Computed values

Crystal	Space group	Theory	Result
CaBi4Cu3O12	#204	r²SCAN+U	maximum oxygen nuclear quadrupole resonance (NQR) frequency 1.66 MHz
KLaSiSe4	#4	r²SCAN+rVV10	unsigned quadrupole coupling constant (QCC) of La 34.6 MHz; maximum lanthanum nuclear quadrupole resonance (NQR) frequency 7.10 MHz; silicon electric field gradient (Vzz) -0.91 ×10²¹ V/m²; ηQ(Si) 0.55
SrSnVF6	P-31c	r²SCAN+U	G-modulus 17.0 GPa; Young's modulus 45.8 GPa; Poisson's coefficient ν 0.34; ρ 4.29 g/cm3; bulk modulus (K) 30.4 GPa; elastic anisotropy (universal index) 4.9
Ca3Pt4In7	#12	r²SCAN	mean atomic volume 22.4 Å³/atom
RbCu2(CN)3·H2O	#14	HSE	theoretical band gap 3.68 eV
YNi2AsN	#63	r²SCAN	ε2 at 0.5 eV excluding the intraband (Drude) term 34; ε2 at 0.75 eV excluding the intraband (Drude) term 32; ε2 at 1 eV excluding the intraband (Drude) term 23; ε2 at 1.25 eV excluding the intraband (Drude) term 18; ε2 at 1.5 eV excluding the intraband (Drude) term 17; ε2 at 2 eV excluding the intraband (Drude) term 11
Sc4GeSiC2	#187	r²SCAN	carbon electric field gradient (Vzz) 0.47 ×10²¹ V/m²; ηQ(C) 0.00
Sc3TeCl7	#156	r²SCAN+rVV10	energy above the convex hull 39 meV per atom; energy of cohesion 4.52 eV per atom; ρ 2.79 g/cm3; formation energy per atom including spin-orbit coupling -2.308 eV per atom